{"compound": "ZnLiBO3", "space_group": "P-1", "method": "DFT (r2SCAN)", "mean Bader basin volume (Li) [Å³]": 3.0, "mean Bader basin volume (Zn) [Å³]": 10.3, "mean Bader basin volume (B) [Å³]": 1.5, "mean Bader basin volume (O) [Å³]": 14.8}
{"compound": "Cu10Al3", "space_group": "P63/m", "method": "DFT (r2SCAN)", "mean Bader basin volume (Cu) [Å³]": 13.5, "mean Bader basin volume (Al) [Å³]": 7.1}
{"compound": "ZnCu4Ti2", "space_group": "Immm", "method": "DFT (r2SCAN)", "mean Bader basin volume (Ti) [Å³]": 11.4, "mean Bader basin volume (Cu) [Å³]": 13.1, "mean Bader basin volume (Zn) [Å³]": 16.9}
{"compound": "LaRuIrP2", "space_group": "P4/nmm", "method": "DFT (r2SCAN)", "mean Bader basin volume (La) [Å³]": 19.2, "mean Bader basin volume (Ru) [Å³]": 17.0, "mean Bader basin volume (Ir) [Å³]": 18.9, "mean Bader basin volume (P) [Å³]": 14.9}
{"compound": "Ga3Pd2Y3Ge", "space_group": "P-62m", "method": "DFT (r2SCAN)", "mean Bader basin volume (Y) [Å³]": 15.4, "mean Bader basin volume (Pd) [Å³]": 25.3, "mean Bader basin volume (Ga) [Å³]": 20.3, "mean Bader basin volume (Ge) [Å³]": 22.4}
{"compound": "HfPb3Na2Se6", "space_group": "C2/m", "method": "r²SCAN+rVV10", "mean Bader basin volume (Na) [Å³]": 9.4, "mean Bader basin volume (Pb) [Å³]": 25.7, "mean Bader basin volume (Hf) [Å³]": 13.8, "mean Bader basin volume (Se) [Å³]": 34.3}
{"compound": "W2Y2C3", "space_group": "C2/m", "method": "DFT (r2SCAN)", "mean Bader basin volume (Y) [Å³]": 14.4, "mean Bader basin volume (W) [Å³]": 17.2, "mean Bader basin volume (C) [Å³]": 13.6}
{"compound": "Sn2Cu4S5", "space_group": "R-3m", "method": "DFT (r2SCAN)", "mean Bader basin volume (Cu) [Å³]": 13.2, "mean Bader basin volume (Sn) [Å³]": 20.3, "mean Bader basin volume (S) [Å³]": 22.8}
{"compound": "VRh4CuGa2", "space_group": "P4/mmm", "method": "DFT (r2SCAN)", "mean Bader basin volume (V) [Å³]": 9.0, "mean Bader basin volume (Rh) [Å³]": 16.2, "mean Bader basin volume (Cu) [Å³]": 10.6, "mean Bader basin volume (Ga) [Å³]": 11.0}
{"compound": "Au3Pd4Fe", "space_group": "P4/mmm", "method": "DFT (r2SCAN)", "mean Bader basin volume (Fe) [Å³]": 10.8, "mean Bader basin volume (Pd) [Å³]": 15.4, "mean Bader basin volume (Au) [Å³]": 17.5}
{"compound": "Ni4FeHf", "space_group": "F-43m", "method": "DFT (r2SCAN)", "mean Bader basin volume (Hf) [Å³]": 12.7, "mean Bader basin volume (Fe) [Å³]": 12.7, "mean Bader basin volume (Ni) [Å³]": 12.2}
{"compound": "AlIr2Mg3Y3", "space_group": "P-62m", "method": "DFT (r2SCAN)", "mean Bader basin volume (Y) [Å³]": 16.6, "mean Bader basin volume (Mg) [Å³]": 7.2, "mean Bader basin volume (Ir) [Å³]": 39.2, "mean Bader basin volume (Al) [Å³]": 42.9}
{"compound": "NbTi4C3N2", "space_group": "R-3m", "method": "DFT (r2SCAN)", "mean Bader basin volume (Ti) [Å³]": 7.8, "mean Bader basin volume (Nb) [Å³]": 10.6, "mean Bader basin volume (C) [Å³]": 11.9, "mean Bader basin volume (N) [Å³]": 11.8}
{"compound": "RbMg2Cd2Sb3", "space_group": "Pmmm", "method": "r²SCAN+rVV10", "mean Bader basin volume (Rb) [Å³]": 31.3, "mean Bader basin volume (Mg) [Å³]": 7.7, "mean Bader basin volume (Cd) [Å³]": 25.6, "mean Bader basin volume (Sb) [Å³]": 49.1}
{"compound": "Au2Rb5OCl", "space_group": "Immm", "method": "r²SCAN+rVV10", "mean Bader basin volume (Rb) [Å³]": 28.8, "mean Bader basin volume (Au) [Å³]": 51.0, "mean Bader basin volume (O) [Å³]": 18.6, "mean Bader basin volume (Cl) [Å³]": 45.4}
{"compound": "ordered Ta1.5Nb1.5Rh", "space_group": "R32", "method": "DFT (r2SCAN)", "mean Bader basin volume (Ta) [Å³]": 16.1, "mean Bader basin volume (Nb) [Å³]": 15.2, "mean Bader basin volume (Rh) [Å³]": 21.0}
{"compound": "PdMnAs", "space_group": "Pnma", "method": "DFT (r2SCAN)", "mean Bader basin volume (Mn) [Å³]": 12.1, "mean Bader basin volume (Pd) [Å³]": 17.2, "mean Bader basin volume (As) [Å³]": 18.8}
{"compound": "GaAu8", "space_group": "I4/mmm", "method": "DFT (r2SCAN)", "mean Bader basin volume (Au) [Å³]": 17.9, "mean Bader basin volume (Ga) [Å³]": 12.7}
{"compound": "Nb4Zn5", "space_group": "I4/mmm", "method": "DFT (r2SCAN)", "mean Bader basin volume (Nb) [Å³]": 16.6, "mean Bader basin volume (Zn) [Å³]": 15.6}
{"compound": "Ag2Y3Ge4", "space_group": "C2/m", "method": "DFT (r2SCAN)", "mean Bader basin volume (Y) [Å³]": 16.4, "mean Bader basin volume (Ag) [Å³]": 22.5, "mean Bader basin volume (Ge) [Å³]": 24.2}
{"compound": "PdHg2Cs2Cl8", "space_group": "C2/m", "method": "r²SCAN+rVV10", "mean Bader basin volume (Cs) [Å³]": 35.5, "mean Bader basin volume (Hg) [Å³]": 22.8, "mean Bader basin volume (Pd) [Å³]": 19.4, "mean Bader basin volume (Cl) [Å³]": 29.8}
{"compound": "CeOBr", "space_group": "P4/nmm", "method": "r²SCAN+rVV10", "mean Bader basin volume (Ce) [Å³]": 18.6, "mean Bader basin volume (O) [Å³]": 12.6, "mean Bader basin volume (Br) [Å³]": 30.8}
{"compound": "Cr3AlFeMgO8", "space_group": "P1", "method": "r²SCAN+U", "mean Bader basin volume (Mg) [Å³]": 5.2, "mean Bader basin volume (Fe) [Å³]": 11.4, "mean Bader basin volume (Al) [Å³]": 3.2, "mean Bader basin volume (Cr) [Å³]": 7.7, "mean Bader basin volume (O) [Å³]": 12.6}
{"compound": "SnCdGeO5", "space_group": "C2/c", "method": "DFT (r2SCAN)", "mean Bader basin volume (Cd) [Å³]": 15.2, "mean Bader basin volume (Sn) [Å³]": 9.7, "mean Bader basin volume (Ge) [Å³]": 7.8, "mean Bader basin volume (O) [Å³]": 13.8}